## Hf5Al3N (P63/mcm), dilute O solute on N's site
DFT (r2SCAN) results
heat of solution at saturation: -0.01 eV
change of volume: -1.3 Å³ per solute atom

## zircon (ZrSiO4), La at the Zr position neighboring F at the O position
hybrid DFT (HSE06) results
remark: F_O–La_Zr(-2) has rearranged away from the named sites; the host may rearrange around F_O–La_Zr(-2)
net spin moment (charge -2): 0 μB

## rhombohedral HgGa4As4S(0001) (R3m, no. 160), terminated by a half-occupied layer of Hg over As and, on the other side, terminated by a half-occupied layer of Hg over S
DFT (r2SCAN) results
mean surface energy: 0.79 J/m²
mean tensile surface stress averaged over directions: 0.5 N/m

## orthorhombic Sr2IrO5 (strontium iridium oxide) (Pnma, no. 62), (100)-oriented surface, terminated by a half-occupied layer of O over Sr, O and SrIrO2
DFT (r2SCAN) results
moment within spheres of topmost atoms (Ir): 0.99 μB